Computed values

compound & space group & theory & net magnetic moment μ [μ_B/atom] \\
\hline
Ir$_2$ZrGa & Fm$\bar{3}$m & r²SCAN & 0.25 \\
YRu$_2$P$_2$ & I4/mmm & GGA-PBEsol & 0.00 \\